First-principles data

[B2GP-PLYP-D3(BJ)//ωB97X-D3(BJ)] gas-phase ion-pair formation e⁻ + RhCp(C2Me2)(CO) → RhCp(C2Me2)⁻ + CO⁺ + e⁻, C2Me2: 2-butyne (remark: not checked against measurements): thermochemical threshold energy at 0 K = 14.94 eV
[r2SCAN-D4//ωB97X-D3(BJ)] gas-phase dissociative electron attachment e⁻ + InMe2(OiPr) → InMe2⁻ + OiPr (remark: not checked against measurements): thermochemical threshold energy at 0 K = 2.08 eV
[PBE0-D3(BJ)//ωB97X-D3(BJ)] the gas-phase dissociative ionization e⁻ + ZrCpCl2 → ZrCl2 + Cp⁺ + 2 e⁻ (remark: not checked against measurements): thermochemical threshold energy at 0 K = 12.95 eV
[r2SCAN-D4//ωB97X-D3(BJ)] the gas-phase dissociative electron attachment e⁻ + iPrCpH → C7H9 (SMILES C[CH]C1=CC=CC1) + CH3⁻, parent molecule: 1-isopropylcyclopentadiene (remark: not checked against measurements): thermochemical threshold energy at 0 K = 2.51 eV
[r2SCAN-D4//ωB97X-D3(BJ)] the gas-phase ion-pair formation e⁻ + MgH(NH2) → Mg(NH2)⁺ + H⁻ + e⁻ (remark: not checked against measurements): thermochemical threshold energy at 0 K = 9.35 eV
[ωB97M-V//ωB97X-D3(BJ)] the gas-phase ion-pair formation e⁻ + RuHF → RuF⁺ + H⁻ + e⁻ (remark: not checked against measurements; a ground state's spin is unsure): thermochemical threshold energy at 0 K = 10.10 eV
[B2GP-PLYP-D3(BJ)//ωB97X-D3(BJ)] gas-phase dissociative ionization e⁻ + NiPr2 → NiPr⁺ (rearranged) + iPr + 2 e⁻, parent molecule: diisopropylaminyl radical (remark: not checked against measurements): thermochemical threshold energy at 0 K = 9.39 eV
[r2SCAN-D4//ωB97X-D3(BJ)] reaction Co(SiCl3)(CO)3(g) + e⁻ → Co(CO)3(g) + SiCl3⁺(g) + 2e⁻ (remark: not checked against measurements; the double hybrid and the other functionals disagree): thermochemical threshold energy at 0 K = 10.40 eV
[CCSD(T)//ωB97X-D3(BJ)] gas-phase dissociative electron attachment e⁻ + Mg(NHMe)2 → Mg(NHMe)⁻ + NHMe (remark: not checked against measurements): thermochemical threshold energy at 0 K = 2.12 eV
[PBE0-D3(BJ)//ωB97X-D3(BJ)] gas-phase ion-pair dissociation e⁻ + ReOF4 → ReF4⁺ + O⁻ + e⁻ (remark: not checked against measurements): thermochemical threshold energy at 0 K = 14.48 eV
[PBE0-D3(BJ)//ωB97X-D3(BJ)] gas-phase dissociative ionization e⁻ + AlH3(py) → AlH2(py)⁺ + H + 2 e⁻, py: pyridine (remark: not checked against measurements): thermochemical threshold energy at 0 K = 8.52 eV
[PBE0-D3(BJ)//ωB97X-D3(BJ)] gas-phase dissociative ionization e⁻ + CF3OH → CF3O⁺ (much stretched) + H + 2 e⁻, parent molecule: trifluoromethanol (remark: DFT may falsely share the charge between the ion's pieces): thermochemical threshold energy at 0 K = 17.61 eV